- Ti(N(CH3)2)2(NH)Cl2 adsorbed on N/Ti-terminated TiN(100): rev-vdW-DF2 net atoms-in-molecules (AIM) charge of the adsorbate -1.36 e, Δφ on adsorption at 1.34 nm² per adsorbate 1.28 eV, wavenumber of the stiffest harmonic adsorbate mode 3403 cm-1
- SiH3SiH2 adsorbed on Mo(110) already carrying 8.9 Cl adatoms per square nanometre, 1.12 nm² cell: rev-vdW-DF2 (remark: an adsorbed state may be short-lived) net atoms-in-molecules (AIM) charge of the adsorbate -0.11 e, work-function difference between the surface with and without the adsorbate 0.35 eV, wavenumber of the stiffest harmonic adsorbate mode 2182 cm-1
- CCHCHCHC adsorbed on Ir(111): rev-vdW-DF2 net atoms-in-molecules (AIM) charge of the adsorbate -0.59 e, Δφ on adsorption at 1.03 nm² per adsorbate -0.83 eV, wavenumber of the stiffest harmonic adsorbate mode 3090 cm-1
- acac adsorbed on Co/Si-terminated CoSi(100), acac: acetylacetonate: rev-vdW-DF2 net atoms-in-molecules (AIM) charge of the adsorbate -1.44 e, Δφ on adsorption at 1.17 nm² per adsorbate -0.52 eV, wavenumber of the stiffest harmonic adsorbate mode 3064 cm-1
- CH3C(CH2)NC adsorbate on the Ni/Si-terminated NiSi(111) facet: rev-vdW-DF2 (remark: the surface itself rearranges) net atoms-in-molecules (AIM) charge of the adsorbate -2.49 e, Δφ on adsorption at 1.16 nm² per adsorbate -0.47 eV, wavenumber of the stiffest harmonic adsorbate mode 3022 cm-1
- InMe3 adsorbed on fluorinated wurtzite ZnO(10-10), with 11.9 F per nm², coverage 0.75 per nm², intact: r2SCAN+rVV10 (remark: partly dissociated, with a bond stretched by over 18%; the surface is metastable, as it has a lower form; at best metastable, as a reacted form is lower in r2SCAN+rVV10; a bond of the surface opens) net QTAIM charge of the adsorbate 0.41 e, vacuum energy level shift on adsorption -1.34 eV
- CH3C(CH3)N(ads) on hex. MoSi2(10-11) (Si-term.): rev-vdW-DF2 net atoms-in-molecules (AIM) charge of the adsorbate -0.75 e, Δφ on adsorption at 1.07 nm² per adsorbate -0.96 eV, wavenumber of the stiffest harmonic adsorbate mode 3028 cm-1
- CH3C(C)C(CH3)O on the (0001) surface of ruthenium: rev-vdW-DF2 net atoms-in-molecules (AIM) charge of the adsorbate -0.76 e, Δφ on adsorption at 1.02 nm² per adsorbate -0.88 eV, wavenumber of the stiffest harmonic adsorbate mode 3060 cm-1